{"compound": "rock salt titanium carbide", "space_group": "#225", "method": "PBE", "remark": "without LO-TO splitting", "highest-frequency Γ mode without LO–TO splitting [1/cm]": 513}
{"compound": "HfZrCSe", "space_group": "#160", "system": "+2.4% (0001) biaxial strain, out-of-plane dimension fixed", "method": "PBE", "remark": "doubtful: the smearing may have much effect on the result", "DOS at the Fermi level [states/eV per atom]": 0.229}
{"compound": "WO3", "space_group": "Pbca", "system": "+1% uniaxial strain along [001]", "method": "PBE", "remark": "doubtful", "hole effective mass (harmonic mean over directions) [m_e]": 1.675}
{"compound": "Zn4S3Te", "space_group": "#156", "method": "Stillinger-Weber (force field)", "c44 [GPa]": 25.90, "Poisson's ratio (Hill)": 0.349, "polycrystalline longitudinal sound velocity [km/s]": 5.842, "polycrystalline shear wave velocity [km/s]": 2.812, "Debye temperature derived from elastic moduli [K]": 334.9}